First-principles data

According to DFT (PBEsol), ordered PtGe0.5Si0.5 (space group Pmma) has an average volume per atom of 15 A^3/atom.

At the RPBE level, a Nb_Zr center (4-fold site) in Zr3GeO8 (space group I-42m) (1 of 6 replaced) shows a calculated largest gap near EF of 3.145 eV and a calculated ε(lowest unoccupied) − ε(highest occupied) of 0.118 eV.

At the DFT (PBEsol) level, a (11-20)-oriented CsCd4P3 surface (space group R-3m) (8.7 Å thick film) shows a surface energy of 0.4 J/m².

At the DFT (PBEsol) level, SrCu2O3 (space group Pmmn) shows a DOS within ~0.4 eV of EF of 0.326 states/eV per atom.